LiTaMoO$_6$ (space group P4$_2$nm)
functional: r²SCAN+rVV10
formation energy per atom: -2.54 eV per atom

Ba$_2$SnSb$_4$ (space group P-4m2)
functional: DFT (PBE)
cell volume per atom: 36.3 Å^3/atom

LaCo$_2$Ir$_3$ (space group P6/mmm)
functional: DFT (PBE)
cell volume per atom: 16.6 Å^3/atom

Ba$_2$ZnGa$_2$Si (space group P-6m2)
functional: DFT (r2SCAN)
magnetic moment per atom: 0.02 μ_B/atom

Mn$_3$Ni$_2$PdAs$_3$ (space group Imm2)
functional: DFT (r2SCAN)
magnetic moment per atom: 1.35 μ_B/atom

Na$_2$FeO$_3$ (space group C2)
functional: DFT (r2SCAN)
cell volume per atom: 10.6 Å^3/atom

K$_3$Nb$_5$O$_{10}$ (space group C2)
functional: DFT (PBEsol)
ρ: 4.95 g cm⁻³
Fermi-level density of states: 0.32 per eV per atom

Cs6Fe2Cl5F7 (space group P4/mmm)
functional: r²SCAN+U+rVV10
magnetic moment per atom: 0.00 μ_B/atom

RbAuCl$_3$ (space group P4$_2$/mnm)
functional: hybrid DFT (HSE06)
calculated minimum direct band gap: 0.79 eV
calculated E$_g$^SOC: 0.76 eV

ZnInGaTe$_4$ (space group I-4)
functional: hybrid DFT (HSE06)
calculated minimum direct band gap: 1.79 eV

AcMn$_2$Al$_2$ (space group I4/mmm)
functional: DFT (r2SCAN)
ρ: 5.79 g cm⁻³
energy relative to competing phases: 40 meV atom⁻¹
atomization energy per atom: 3.67 eV per atom
Fermi-level density of states: 0.55 per eV per atom

Pd3Pt3Sn2Ge (space group P-62m)
functional: DFT (r2SCAN)
cell volume per atom: 16.7 Å^3/atom

NaBiCu$_2$O$_4$ (space group Imm2)
functional: DFT (r2SCAN)
cell volume per atom: 12.6 Å^3/atom

WMn$_4$Ni (space group P4/mmm)
functional: DFT (r2SCAN)
largest atom-resolved magnetic moment: 3.63 μ_B
saturation magnetisation μ_0M_s: 0.38 T
unsigned degree of spin polarisation at E$_F$: 44 %
ferromagnetic stabilization energy relative to the lowest competing magnetic order: -96 meV per magnetic atom

Cs2LiAlSb2 (space group Ibam)
functional: r²SCAN+rVV10
magnetic moment per atom: 0.00 μ_B/atom

BaPb(CO$_3$)$_2$ (space group R3m)
functional: hybrid DFT (HSE06)
calculated E$_{gap}$: 4.77 eV